DFT results

compound	space group	system	theory	result
VTaTi2Si4	Pmmm	-1.2% [100] uniaxial strain	DFT (PBEsol)	lattice parameter a 3.441 Å; length of lattice vector b 4.328 Å; cell length c 7.538 Å; D_calc 6.508 g cm⁻³; mean NN distance 2.532 Å; shortest Ta–neighbor distance in the first coordination shell 2.610 Å
WMoS2Te2	Cm	+1.5% biaxial strain in the (100) plane	PET-OMAD-S+D3(BJ) (machine-learned potential)	mean atomic volume 20.4 A^3/atom
Ti	Im-3m	-	DFT (PBEsol)	electronic density of states near the Fermi level (within about 0.2 eV) 2.169 states/eV per atom; mean magnitude of the group velocity on the Fermi surface 3.115 10⁵ m/s
ordered NiGe0.25Si0.75	P21	at 4 GPa	DFT (PBEsol)	mean atomic volume 11.9 A^3/atom